Computed values

HSE06 predicts that KLi2AgI4 (Aem2, orthorhombic) has a bulk modulus of 14 GPa.
PET-MAD-S 1.6 (machine-learned potential) gives Nb2W8Mo (C2/m, monoclinic) a bulk modulus of 205 GPa.
PBEsol predicts that ordered Ta0.75Nb0.25Au2 (Immm, orthorhombic) has a bulk modulus of 215 GPa.
SevenNet-0+D3(BJ) (machine-learned potential) predicts that Cs2Ni3S4 (Fmmm) has a bulk modulus of 26 GPa.
MACE-MPA-0 (machine-learned potential) predicts that ordered Sc3Hf0.5Zr0.5O6 (Pm, monoclinic) has a bulk modulus of 173 GPa.
MACE-MPA-0+D3(BJ) (machine-learned potential) predicts that HgZn5Se2Te4 (P3, trigonal) has a bulk modulus of 51 GPa.
r²SCAN predicts that ordered Hf0.5Ti0.5MoN (Imma, orthorhombic) has a bulk modulus of 263 GPa.
HSE06 gives Mn5Fe (P-6m2, hexagonal) a bulk modulus of 332 GPa.
r²SCAN gives Rb4ZnCdPbSn (Cm, monoclinic) a bulk modulus of 14 GPa.
r²SCAN gives RbK2ReO4 (I-4) a bulk modulus of 35 GPa.
PET-OMat-S (machine-learned potential) gives Ir2SbAsS2 (P2_1, monoclinic) a bulk modulus of 143 GPa.
MACE-MPA-0 (machine-learned potential) predicts that MnPt6Zn5 (Cmmm, orthorhombic) (remark: not the ground state) has a bulk modulus of 182 GPa.
HSEsol predicts that Ba8Pt3S (R-3m, rhombohedral) has a bulk modulus of 16 GPa.
PET-OMat-S (machine-learned potential) predicts that YLuCu2C2 (Fmmm, orthorhombic) has a bulk modulus of 121 GPa.
SevenNet-0 (machine-learned potential) predicts that ordered Ba1.5Sr1.5LaIn4 (I4/mmm, tetragonal) has a bulk modulus of 28 GPa.
CHGNet 0.3.0 (machine-learned potential) predicts that Ca2Fe2O4BrCl (Cm) has a bulk modulus of 49 GPa.